Simulation summary

According to PBE0-D3(BJ)//ωB97X-D3(BJ), the electron-impact fragmentation of Co(CO)(NO)(OH2) gas into the positive ion Co(CO)(OH2)⁺ and the negative ion NO⁻ (remark: not checked against measurements) has a thermodynamic threshold energy at 0 K of 7.62 eV.
According to r²SCAN ΔSCF, an O atom (bonded to 4 Hf at 2.12 to 2.24 Å; 4.3 Å into the monoclinic HfO2(010) from the electrode's outer plane) in a stack of metal-insulator-metal stack (monoclinic HfO2(010), Mo(110) electrodes, O excess of 5.6 atoms/nm²) (remark: atoms' shifts narrowly missed their lab check; one small model of the interface; the shift's zero is unsure by a few tenths of an eV) has an O 1s core-level shift with respect to the mean binding energy 3–5.5 Å from the metal in m-HfO2(010) of 0.07 eV.
According to r²SCAN+rVV10, a slab model of the monoclinic HfO2 (111) surface (P21/c, free-standing, 5 cation layers) (surface substitution 3 O → 2 N, coverage 1 per 49 Å² on each side) (remark: not checked against measurements) has a distance between cation planes 1 and 2, counting inward from the surface (average of top and bottom faces) of 2.737 Å and a distance between cation planes 2 and 3, counting inward from the surface (average of top and bottom faces) of 2.813 Å.
At the ωB97X-D3(BJ) level, gaseous Al(allyl)Me2 (name: (allyl)dimethylaluminium) shows an Al partial atomic charge (Hirshfeld) of 0.49 e, an allyl ligand charge (Hirshfeld) of -0.10 e and a sum of Hirshfeld atomic charges within each CH3 ligand of -0.20 e.
According to B3LYP-D4/C-PCM, the third intermediate in the aqueous cleavage of the Si-N bond of Si(NHSiH3)F2-NHSiH3 (a cluster model of silicon nitride) by HF with H3O⁺ (3 further explicit waters, etchant at 1 mol/L, its parts already together, associative path; at this point: adduct) has a Si–N distance to the leaving group of 1.818 Å.
According to r²SCAN+rVV10 with HSE06 band edges, a gold atom occupying a molybdenum lattice site in 2H-MoS2 [P63/mmc] (chemical potentials referenced to the elemental phases) (remark: not checked against measurements) has a defect formation energy E^f for a mid-gap Fermi level of 7.04 eV and a stable charge state q at midgap EF of 0.00 e.
According to ωB97M-V//ωB97X-D3(BJ), the gas-phase dissociation WSCl2 → WSCl + Cl (remark: not checked against measurements; a ground state's spin is unsure) has a bond dissociation energy at 0 K of 4.54 eV.
According to PBE0-D3(BJ)//ωB97X-D3(BJ), the gas-phase dissociative ionization e⁻ + Hf(NMe2)(OH) → Hf(OH)⁺ + NMe2 + 2 e⁻ (remark: not checked against measurements) has a thermodynamic threshold energy at 0 K of 10.23 eV.
At the LAK with a full core hole on r²SCAN geometries level, an O atom (neighbours Zn at 1.90 Å (which has 4 O), Zn at 1.97 Å (5 O), In at 2.11 Å (6 O), Zn at 2.26 Å (5 O)) in glassy InGaZnO4 (defect-free quenched configuration #3, spectral broadening 1 eV, measured ZnO peak used as the energy calibration standard) (remark: such values missed their lab check; a learned potential made the glass) shows an O K-edge absorption onset at a cross section of 0.25 Mb of 531.78 eV, an O K-edge XAS intensity-weighted average energy (IWAE, 528–548 eV) of 538.34 eV, an O K-edge NEXAFS peak position (1st of 2) of 533.6 eV and an E_peak (O K-edge XAS, 2nd of 2 peaks) of 537.3 eV.
According to r2SCAN meta-GGA, an O atom (bonded to 4 In; 2.97 Å from the defect) at interstitial H (charge -1; as H on metal; nearest metals In at 1.8 Å, In at 2.1 Å, In at 2.7 Å, Zn at 3.1 Å and Zn at 3.4 Å) in In-Zn-O in the amorphous phase (In:Zn at. ratio 2:1) (remark: not checked against measurements; a learned potential made the glass; usually not the lowest form at this charge; without the cell's charged background, about 0.2 eV higher per unit of positive charge; with the core hole its sign may differ) has an O 1s XPS binding energy shift (initial-state approximation) referenced to the mean of all O sites in the defect-free film of 0.35 eV and an O 1s binding energy shift in the initial-state approximation, relative to the same atom without the defect of 0.08 eV.
According to CCSD(T)//ωB97X-D3(BJ), the gas-phase ion-pair formation e⁻ + BMe2I → BMeI⁺ + CH3⁻ + e⁻ (remark: not checked against measurements) has a thermodynamic threshold energy at 0 K of 10.85 eV.
At the r²SCAN+rVV10 level, a surface O atom (bonded to 2 Zr, and to Cl of the adsorbate; 0.1 Å above the adsorbate-free surface's top heavy atom) beside reacted Cl2 (split into Cl (on O) and Cl (on Zr)) on clean m-ZrO2(-111) (θ = 0.75 nm⁻²) (remark: other products may be lower) shows an internuclear distance of the oxygen-zirconium bond of 2.24 Å and a substrate–adsorbate bond distance d(O–Cl) of 1.68 Å.
At the r²SCAN+rVV10//rev-vdW-DF2 level, the reaction Ru(cymene)* → Ru(cyclo[C(CH(CH3)2)CHCHC(CH2)CHCH])* + H* on Ru(0001) (cymene: p-cymene) (remark: this method puts whole depositions too far uphill) shows a reaction energy at infinite separation of the adsorbed species of -0.64 eV.
According to transition-state theory on optB88-vdW//r²SCAN+rVV10, the reaction [C5H7O2]* + Ru(tmm)(CO)3 → [C5H7O2]Ru(tmm)(CO)2* + CO (Ru(tmm)(CO)3 = tricarbonyl(trimethylenemethane)ruthenium) at a full inhibitor layer of acetylacetone (enol) (bound by Hacac + OH* → C5H7O2* + H2O; 3.6 per nm²), less one molecule per cell, on amorphous Al2O3 surface with an OH density of 7.2 nm⁻² (lateral cell area 1.11 nm², under 10 Pa of gas) (remark: not checked against measurements; an unconfirmed saddle; one patch of a glass that a learned potential made; the slab has a lower form; with estimated vibrations) has an activation energy of the reaction from the adsorbed state, from the local Arrhenius slope at 250 °C of 1.75 eV, a log10[k(250 °C)/s⁻¹] for the adsorbed precursor state reacting of -4.9, a log10(k_−1/s⁻¹) for the reverse step at 250 °C of 5.6 and a log10 of the reaction probability per surface collision at 250 °C of -17.7.
According to r2SCAN meta-GGA, Mg/Zr co-substituted GaN in the layered hexagonal phase, kept flat, with cation-site fractions of 8.33% and 8.33%, respectively (unstressed, disorder represented by a single Ga40Mg4Zr4N48 quasirandom cell) (remark: not checked against measurements) has a relative energy with respect to the wurtzite phase of 346.1 meV per formula unit.
At the HISS level, a substitutional osmium impurity in diamond (C) (net spin moment: 0 μB for charge 0, 1 μB for charge -1) (remark: such values missed their lab check) shows a ΔE_rel at q = 0, initial geometry q = -1 of 0.37 eV, a Huang–Rhys factor for lattice relaxation after the charge-state change -1 → 0, evaluated in charge state 0 of 13, an effective phonon frequency ħΩ for charge state 0 in the 0/-1 configuration coordinate diagram of 29 meV, a ΔE_rel at q = -1, initial geometry q = 0 of 0.28 eV, a Huang–Rhys factor for lattice relaxation after the charge-state change 0 → -1, evaluated in charge state -1 of 11 and an effective phonon frequency ħΩ for charge state -1 in the 0/-1 configuration coordinate diagram of 24 meV.
At the RPBE + transition-state theory with r²SCAN vibrations level, a native zirconium interstitial in AlZr [Cmcm] (remark: the same calculation in r2SCAN missed its lab check on diffusion in compounds; its lowest form is Zr on Al's site plus Al interstitial) shows a lg D of the migrating defect in the [001] direction (c axis), D in cm² s⁻¹, 300 °C of -10.6.
According to r²SCAN+rVV10, single Ta atom on suspended single-layer 1T-TiS2 with one V_S in the top face (at its most stable site) (remark: the atom pulls one of the sheet's from its place) has a height above the mid-plane of the sheet of 1.30 Å, a Bader charge of Ta of 1.70 e, a Hirshfeld magnetic moment of Ta of 0.09 μ_B, a M_tot of 5 μ_B, a shortest Ta-S distance of 2.27 Å and a shortest Ta-Ti distance of 2.64 Å.
At the r²SCAN+rVV10 level, Pt(MeCp)Me3 adsorbed on Si(100)-(2×1), with one OH and one H on each dimer, and every OH on the same side of the row (0.85 intact molecules per nm²) shows a net charge of the adsorbed species by Bader partitioning of 0.02 e and a shift in the local vacuum level above the surface upon adsorption of -0.16 eV.
At the rev-vdW-DF2 level, F in place of one Co atom 0.1 Å below the Co/Si-terminated CoSi(100) surface (F relaxes off the site) (remark: this method missed its lab check on pure metals; the clean slab may be magnetic; metastable, as the impurity lies lower away from the site) shows a substitutional defect formation energy E_f (F source: gaseous HF − ½ H2, Co sink: ferromagnetic solid Co) of -0.13 eV.
According to r²SCAN+rVV10, antipolar orthorhombic (Pbca) ZrO2 with Si on 6.25% of the cation sites (clamped to the polar phase's (111) plane at +2% biaxial strain, in its own lowest orientation, one quasi-random Zr30Si2O64 cell) (remark: not checked against measurements) has an energy difference with respect to the film in the monoclinic phase of 37.3 meV per formula unit.
According to r²SCAN+rVV10, (cyclopentadienyl)tris(dimethylamido)hafnium adsorbed on a full inhibitor layer of hexafluoroacetylacetone (enol) (bound by Hhfac → C5HO2F6* + ½ H2; 2.7 per nm²) on Cu (111), bare (1.48 nm² supercell) (remark: not checked against measurements) has a molecular E_ads, negative for exothermic adsorption of -0.68 eV.
At the ωB97M-V//ωB97X-D3(BJ) level, the electron-induced dipolar dissociation of gaseous WO2 into O⁻ and WO⁺ (remark: not checked against measurements; spin-contaminated) shows a thermodynamic threshold energy at 0 K of 13.16 eV.
According to PBE0-D3(BJ), gaseous SiCl3N(C(CH3)(NCH(CH3)2))(CH(CH3)2) has a dipole moment μ of 7.10 D, an E_HOMO of -7.04 eV, a calculated energy gap between the HOMO and LUMO of 6.22 eV, a ZPE of 662.1 kJ mol⁻¹ and a standard-state entropy at 298 K of 568 J/(mol K).
At the HSE06 on r²SCAN geometries level, an O atom (bonded to 3 Ga; 3.98 Å from the defect) at interstitial H (charge +1; as a hydroxyl; nearest metals Ga at 2.3 Å, Ga at 2.4 Å, Zn at 2.4 Å, Ga at 2.7 Å and Ga at 2.8 Å) in amorphous Ga-Zn oxide (Ga:Zn = 5:1) (remark: such values missed their lab check; a learned potential made the glass) shows a ¹⁷O NMR quadrupolar coupling parameter C_Q of 5.84 MHz.
At the binary-encounter-Bethe (BEB) theory on Hartree-Fock orbitals with an ωB97M-V threshold level, gaseous GaH3(CO) (name: carbonyltrihydridogallium) (remark: not checked against measurements) shows a total ionisation cross section σ_ion for 100 eV electrons of 6.74 Å², a total ionisation cross section σ_ion for 200 eV electrons of 5.56 Å², a total ionisation cross section σ_ion for 500 eV electrons of 3.50 Å² and a total ionisation cross section σ_ion for 1000 eV electrons of 2.22 Å².
According to r2SCAN meta-GGA, hydrogen interstitial (H_i) in amorphous Ga-Zn oxide with Ga:Zn = 1:2 (structure 6, 156 atoms per cell) (remark: a learned potential made the glass; the activation energy is too high, to judge by measurements; a lower path may be missing) has a long-range diffusion barrier relative to the most stable site, q = +1 of 1.30 eV.
According to LAK + Boltzmann transport with a constant mean free path, CrB-type ZrSi (r2SCAN-optimized geometry with lattice parameters c < a < b) (remark: the same calculation in r2SCAN missed its lab check) has an apparent carrier concentration from the magnitude of the mean Hall coefficient at 295 K of 0.615 ×10²² cm⁻³ and a Hall mobility per nm of mean free path at 295 K of 4.34 cm² V⁻¹ s⁻¹.
At the DFT (PBEsol) level, NaCl-type AlN with 25% Zn and 12.5% V substitution on the cation sublattice (unstressed, disorder represented by a single Al30Zn12V6N48 quasirandom cell) (remark: the same calculation in HSE06 missed its lab check) shows a calculated band gap Eg (counting any defect levels) of 0.45 eV.
At the scalar-relativistic Hartree-Fock level, an isolated pair of neutral Sc and Br atoms (lowest electronic state found, relative to the separate atoms) (remark: not checked against measurements) shows a pair potential V(r) at r = 0.25 Å of 7981.0 eV, a pair potential V(r) at r = 0.3 Å of 5209.4 eV, a pair potential V(r) at r = 0.35 Å of 3607.3 eV, a pair potential V(r) at r = 0.4 Å of 2569.8 eV, a pair potential V(r) at r = 0.45 Å of 1801.4 eV and a pair potential V(r) at r = 0.5 Å of 1298.5 eV.
At the RPBE ΔSCF on r²SCAN+rVV10 geometries level, a C atom (bonded to 2 C, and to 3 Mo of the surface; one of 2 alike) of intact adsorbed 3-hexyne on bare (110)-oriented molybdenum surface (θ = 0.89 nm⁻²) (remark: not checked against measurements) shows a core-level C 1s binding-energy shift (relative to C bonded to 2 C in gaseous hexyne, after adding the adsorbate-free surface's work function) of -1.36 eV.
According to transition-state theory on ωB97M-V//r²SCAN+rVV10, butyl(dimethylamino)dimethylsilane adsorbed on amorphous SiO2 with 4.1 OH per nm² (1.45 nm² cell) (remark: not checked against measurements; one patch of a glass that a learned potential made; the slab has a lower form) has an Arrhenius parameter Ea of molecular desorption at 250 °C of 1.11 eV, a lg(k_des/s⁻¹), molecular desorption, T = 150 °C of 6.4, a lg(k_des/s⁻¹), molecular desorption, T = 250 °C of 9.0, a lg(k_des/s⁻¹), molecular desorption, T = 350 °C of 10.7 and a lg(k_des/s⁻¹), molecular desorption, T = 450 °C of 11.9.